Computed values

Calculations on an Al atom (in C2H6Al; bonded to 2 C, and to 2 O and 2 Mg of the surface) of the adsorbed product of the step AlMe3 → AlMe2* + Me* on bare MgO(100) (coverage 0.71 per nm²) with HSE06 ΔSCF on r2SCAN+rVV10 geometries (remark: not checked against measurements; the product may have lower forms) yield a XPS chemical shift of Al 2p3/2 with respect to Al bound to 3 C in gaseous trimethylaluminium of -2.01 eV.

Calculations on a surface Al atom (bonded to 3 N, and to Cl of the adsorbate; 1.7 Å below the adsorbate-free surface's top heavy atom; one of 3 alike) beside intact adsorbed SiCl4 on F-covered AlN(0001) (3 F per 4 topmost Al) (coverage 1.00 per nm²) with r2SCAN ΔSCF on r2SCAN+rVV10 geometries (remark: its lab check passed, but had no case like this; the slab has an unscreened polarization field; the slab's own field lowers the top's lines by roughly 0.55 eV against the substrate's; at best metastable, as a reacted form is lower; a bond of the surface opens) yield a XPS chemical shift of Al 2p3/2 from the substrate component of 0.51 eV and an Al 2p3/2 BE shift from the substrate line (initial-state part only) of 0.43 eV.